{"formula": "FeRhO3", "sg": "R3c", "xc": "r2SCAN with spin-orbit coupling", "weak moment per magnetic atom [μB]": 0.024, "canting angle [°]": 0.39}
{"formula": "NaCa3OsO6", "sg": "R-3c", "xc": "r2SCAN with spin-orbit coupling", "weak moment per magnetic atom [μB]": 0.000, "canting angle [°]": 0.00}
{"formula": "PbTcO3", "sg": "Imma", "xc": "PBEsol with spin-orbit coupling", "weak moment per magnetic atom [μB]": 0.033, "canting angle [°]": 1.33}
{"formula": "CaReO3", "sg": "Pnma", "xc": "PBEsol with spin-orbit coupling", "weak moment per magnetic atom [μB]": 0.067, "canting angle [°]": 1.96}